Calculated properties

compound, symmetry, method, remark, heat of formation [eV atom⁻¹]
Ca2BaF6, "Immm, orthorhombic", OFR2, doubtful: it includes the strain energy of another functional's geometry, -3.88
Hf3S3Se2Te, "P3m1, trigonal", rev-vdW-DF2, -, -1.53
Ru2Nb3Ta, "Amm2, orthorhombic", DFT-r2SCAN, -, -0.25
Sn2Ge2RuP4, "P1, triclinic", PET-MAD-S 1.6 (machine-learned potential), -, -0.21